Calculated properties

crystal, space group, theory, result
ZnNi2IrO6, R3, HSE06 hybrid DFT, calculated band-gap energy 0.8 eV
Cr2Pt9Ga, "P4/mmm, no. 123", r2SCAN meta-GGA, DOS at EF 1.05 per eV per atom
InZr3N2, "P63/mmc, no. 194", r2SCAN meta-GGA, second-order elastic constant C11 316 GPa; second-order elastic constant C12 82.7 GPa; second-order elastic constant C13 114 GPa; second-order elastic constant C33 273 GPa; second-order elastic constant C44 103 GPa
Ba4N2F, "R-3m, no. 166", r2SCAN+rVV10, absorption cross section per unit volume of a small sphere in water from 400 to 700 nm 10 μm²/μm³; absorption cross section per unit volume of a small sphere in water from 700 to 1350 nm 2.3 μm²/μm³
Y3Ru8B6, "Fmmm, no. 69", r2SCAN meta-GGA, mass density 8.32 g/cm^3
Ba4PtO6, R-3c, HSE06 hybrid DFT, calculated min. direct gap 3.54 eV; calculated SOC-corrected band gap 3.41 eV; calculated minimum direct band gap with spin-orbit coupling 3.56 eV
Sr4Sn4O11, "Pm, no. 6", r2SCAN meta-GGA, ⟨q_Bader⟩(Sr) 1.61 e; ⟨q_Bader⟩(Sn) 2.23 e; ⟨q_Bader⟩(O) -1.40 e
EuCoGe3, "I4mm, no. 107", r2SCAN meta-GGA, second-order elastic constant C11 166 GPa; second-order elastic constant C12 52.3 GPa; second-order elastic constant C13 62.3 GPa; second-order elastic constant C33 169 GPa; second-order elastic constant C44 46.8 GPa; second-order elastic constant C66 57.4 GPa